First-principles data

InPSe2S2 [P1] was studied in r2SCAN+rVV10, where its V/N equals 25.9 A^3/atom.